DFT results

Within r²SCAN, InScRb$_{2}$O$_{4}$ (space group P$\bar{3}$m1) is found to have a shortest Sc–O distance of 2.18 Å, a shortest In–O distance of 2.22 Å and a shortest Rb–O distance of 2.82 Å.
C$_{8}$H$_{18}$Cl$_{4}$N$_{2}$O$_{4}$Pt (space group P2$_{1}$/c) was studied in r2SCAN+rVV10, where its shortest H–O distance equals 0.99 Å, its shortest N–H distance equals 1.03 Å, its shortest H–C distance equals 1.09 Å, its shortest C–O distance equals 1.22 Å, its shortest H–Cl distance equals 2.08 Å and its shortest Pt–Cl distance equals 2.30 Å.
Within r²SCAN, WAgBa$_{2}$O$_{6}$ (space group C2/m) is found to have a shortest W–O distance of 1.91 Å, a shortest Ag–O distance of 2.16 Å and a shortest Ba–O distance of 2.69 Å.
Within r2SCAN+rVV10, Cd2InBi5 (space group Cm) is found to have a NN Cd–Cd separation of 2.88 Å, a shortest Cd–Bi distance of 3.06 Å and a shortest Cd–In distance of 3.29 Å.
RaMn$_{2}$Cm$_{2}$O$_{7}$ (space group I4/mmm) was studied in r2SCAN+U, where its shortest Mn–O distance equals 1.98 Å, its minimum Cm–O interatomic distance equals 2.25 Å and its shortest Ra–O distance equals 2.79 Å.
RbGeClF$_{2}$ (space group P2$_{1}$/m) was studied in r2SCAN+rVV10, where its shortest Ge–F distance equals 1.83 Å, its shortest Ge–Cl distance equals 2.40 Å and its shortest Rb–F distance equals 2.84 Å.
Ba2InNbO6 (space group P4/mmm) was studied in r²SCAN, where its shortest Nb–O distance equals 1.93 Å, its shortest In–O distance equals 2.07 Å and its shortest Ba–O distance equals 2.85 Å.
Within r²SCAN, Mg4NiCu (space group P4/mcc) is found to have a NN Cu–Cu separation of 2.62 Å, a shortest Mg–Ni distance of 2.62 Å and a NN Ni–Ni separation of 2.62 Å.
Within r²SCAN, Er$_{2}$Te$_{4}$O$_{11}$ (space group C2/c) is found to have a shortest Te–O distance of 1.84 Å and a shortest Er–O distance of 2.22 Å.
Pt2NiGe (space group Fmmm) was studied in r²SCAN, where its shortest Ni–Ge distance equals 2.38 Å and its shortest Pt–Ge distance equals 2.54 Å.
Au$_{2}$NaFr$_{2}$ (space group C2/c) was studied in r²SCAN, where its NN Au–Au separation equals 2.92 Å, its shortest Na–Au distance equals 3.10 Å and its shortest Fr–Au distance equals 3.61 Å.
MnMoSrP$_{2}$ (space group I$\bar{4}$m2) was studied in r²SCAN, where its shortest Mn–P distance equals 2.40 Å, its shortest Mo–P distance equals 2.40 Å and its shortest Sr–P distance equals 3.28 Å.
AuPt$_{2}$Ba$_{6}$Br$_{3}$ (space group C2/m) was studied in r2SCAN+rVV10, where its shortest Ba–Pt distance equals 3.11 Å, its shortest Ba–Au distance equals 3.23 Å and its shortest Ba–Br distance equals 3.42 Å.
Within r²SCAN, Sr5(BO3)3Cl (space group C2221) is found to have a shortest B–O distance of 1.37 Å, a shortest Sr–O distance of 2.41 Å and a shortest Sr–Cl distance of 2.89 Å.
IrZn2Si (space group P63/mmc) was studied in r²SCAN, where its shortest Ir–Si distance equals 2.34 Å and its NN Zn–Zn separation equals 2.63 Å.
Within r²SCAN, InAuMg$_{5}$ (space group P4/mmm) is found to have a shortest Mg–Au distance of 2.75 Å, a NN Mg–Mg separation of 2.99 Å and a shortest Mg–In distance of 3.10 Å.